At the r2SCAN+U level, F7FeNi2 [#14] shows a magnetic moment per atom of 0.00 μ_B/atom. According to r2SCAN+rVV10, Mg3NTe2 [#166] has a formation energy per atom of -0.85 eV per atom. At the PBEsol+DMFT at 600 K with a fixed double counting, paramagnetic level, Ni8Pt [#164] (double counting: fixed, bands: pbesol, kelvin: 600) shows a paramagnetic DMFT band gap of 0.0 eV, a correlation-induced mass enhancement calculated with DMFT of 2.12, a γ_DMFT per f.u. of 170.7 mJ/(mol K²), a maximum persistent local magnetic moment along one axis in the paramagnetic state (DMFT) of 0.36 μB and a largest single-axis instantaneous local moment from dynamical mean-field theory of 1.05 μB. At the r2SCAN meta-GGA level, Zr2GeN4 [P42/nmc] shows a magnetic moment per atom of 0.00 μ_B/atom. At the r2SCAN+rVV10 level, FeKSe2 [#15] shows a formation energy per atom of -0.86 eV per atom. According to r2SCAN meta-GGA, Hf2Ru3V [#164] has a compression modulus of 215 GPa. At the r2SCAN meta-GGA level, Ca2Cu5N3 [P1] (remark: the magnetic order is undecided) shows a largest atomic magnetic moment of 0.27 μB, a saturation magnetization of 0.01 T and an absolute DOS spin polarization at E_F of 2 %. According to PBEsol+DMFT at 600 K with a fixed double counting, paramagnetic, MnTi2 [#139] (double counting: fixed, bands: pbesol, kelvin: 600) has a paramagnetic DMFT band gap of 0.0 eV, a correlation-induced mass enhancement calculated with DMFT of 1.22, a γ_DMFT per f.u. of 13.3 mJ/(mol K²), a maximum persistent local magnetic moment along one axis in the paramagnetic state (DMFT) of 0.23 μB and a largest single-axis instantaneous local moment from dynamical mean-field theory of 1.83 μB.